lone copper adatom at a close-packed step on Cu(100) whose edge has silicon in every second site; r2SCAN+rVV10 (remark: this method missed its lab check on metal adatoms; the added element's arrangement is assumed); adsorption energy at the step's foot, from the free atom (negative if bound) -3.806 eV